Simulation summary

CaScZnGa (space group #216), (110) surface, 12.2-Å-thick slab / HSE06 / computed band-gap energy: 0.00 eV
Ca4Zn4AsP3H4 (space group Cm) / PBEsol / V/N: 16.4 Å^3/atom
2H-MoTe2 (space group P63/mmc), Ge substituting for Mo, 1 in 8 / r2SCAN+rVV10 / energy of substitution: 3.35 eV
YAgS2 (space group P-421m) / HISS / computed band-gap energy: 2.67 eV
BeSe8 (space group P1), close pair / rev-vdW-DF2 / shortest Be–Be distance: 3.583 angstrom
RbCuF₃ (rubidium copper trifluoride) (space group #127), V(F)⁰ (6-fold site), 30 atoms per supercell / PBEsol (remark: doubtful: it relaxed to a cell whose proportions differ from the given one's by over 8%) / D(E) averaged from about 0.4 eV below to about 0.4 eV above EF: 0.317 states/eV per atom
Sr₃GaO (space group #221), Nᵢ⁰, 40 atoms per supercell / PBEsol+D3(BJ) / D(E) averaged from about 0.4 eV below to about 0.4 eV above EF: 0.635 states/eV per atom
YMn2PN (space group Cmcm) / PBEsol+SOC / net magnetic moment μ: 0.64 Bohr magnetons per atom